DFT results

At the a photovoltaic cell's simulation (drift-diffusion from r2SCAN and HSE06, with an input set by hand) level, ordered In0.75Al0.25P in I-42m (light: 638, lifetime: 1, gap: HSE06, bands: semilocal, shift: -0.08) (remark: with an input set by hand) shows a cell efficiency under the laser at 638 nm of 54.0 %, an open-circuit voltage under the laser at 638 nm of 1.42 V, a short-circuit current per watt under the laser at 638 nm of 479 mA/W and a fill factor under the laser at 638 nm of 79 %.